ordered CdS0.25Se0.25Te0.5 [#156] was studied in mBJ, where its electron effective mass equals 0.19 m₀.

Within LDA, ordered LiTa0.5Nb0.5O3 [#83] is found to have an electron effective mass of 0.44 m₀.